Computed values

According to r2SCAN+rVV10 shifted to the HSE06 gap, triclinic C₁₀H₁₀O₇ (P1̄) has a 589 nm refractive index along an indicatrix axis inclined at 39° to a of 1.47, a refractive index for 589 nm light polarised at an angle of 25° to the b-axis of 1.87 and a 589 nm refractive index along an indicatrix axis inclined at 51° to a of 1.88.
According to r2SCAN+U+rVV10 shifted to the HSE06 gap, orthorhombic V₂O₂IBr (Pmm2) has an a-axis refractive index at 589 nm of 2.69, a refractive index along the b axis at 589 nm of 2.25 and a refractive index for 589 nm light polarised parallel to the c-axis of 2.39.
According to r2SCAN+U shifted to the HSE06 gap, Ca2YMoO6 (P21/c) has a 589 nm refractive index along an indicatrix axis inclined at 56° to a of 2.17, a refractive index along the b axis at 589 nm of 2.05 and a refractive index at 589 nm at 21° to the c axis of 2.16.
According to r2SCAN+rVV10 shifted to the HSE06 gap, C15H20N2O2 (C2) has a refractive index along the b axis at 589 nm of 1.66, a 589 nm refractive index along an indicatrix axis inclined at 47° to a of 1.77 and a refractive index at 589 nm at 23° to the c axis of 1.80.
At the r2SCAN+rVV10 shifted to the HSE06 gap level, triclinic C₁₄H₁₀ClNO₂ (P1̄) shows a refractive index at 589 nm at 33° to the c axis of 1.68, a refractive index for 589 nm light polarised at an angle of 21° to the b-axis of 1.87 and a 589 nm refractive index along an indicatrix axis inclined at 49° to a of 1.96.
According to r2SCAN shifted to the HSE06 gap, orthorhombic Rb₄LiPu₃O₁₂ (Fmm2) has an a-axis refractive index at 589 nm of 2.36, a refractive index along the b axis at 589 nm of 2.25 and a refractive index for 589 nm light polarised parallel to the c-axis of 2.21.
According to r2SCAN+rVV10 shifted to the HSE06 gap, BaGd2Cl8 (C2/m) has a refractive index at 589 nm at 40° to the c axis of 1.86, a 589 nm refractive index along an indicatrix axis inclined at 28° to a of 1.89 and a refractive index along the b axis at 589 nm of 1.90.
At the r2SCAN shifted to the HSE06 gap level, NaPrFeH6 (P3m1) shows an ordinary refractive index at 589 nm of 2.38 and a refractive index for 589 nm light polarised parallel to the c-axis of 2.23.
At the r2SCAN shifted to the HSE06 gap level, monoclinic CuGe₂P₃ (Cc) shows a refractive index for 589 nm light polarised parallel to the c-axis of 4.53, an index of refraction for 589 nm light polarized perpendicular to the bc-plane of 4.50 and a refractive index along the b axis at 589 nm of 5.07.
According to r2SCAN shifted to the HSE06 gap, tetragonal strontium tungstate (SrWO₄) (P4/nbm) has an ordinary refractive index at 589 nm of 1.94 and a refractive index for 589 nm light polarised parallel to the c-axis of 2.01. As measured, SrWO4 (I41/a) has a refractive index of 1.8719 (at 589 nm, along c). As measured, SrWO4 (scheelite, I41/a) has a refractive index of 1.9267 (single crystal, at 435.8 nm, in the basal plane, minimum deviation prism).
At the r2SCAN shifted to the HSE06 gap level, monoclinic K₂H₂P₂O₆·2H₂O (P2₁/c) shows a refractive index at 589 nm at 33° to the c axis of 1.53, a refractive index along the b axis at 589 nm of 1.56 and a 589 nm refractive index along an indicatrix axis inclined at 41° to a of 1.57. When K2H2P2O6(H2O)2 (phase not stated) is measured, the refractive index is 1.5363 (at 589 nm, greatest principal value, 298 K).
According to r2SCAN+U shifted to the HSE06 gap, La2NiO4 (I4/mmm) has an ordinary refractive index at 589 nm of 2.18 and a refractive index for 589 nm light polarised parallel to the c-axis of 2.27.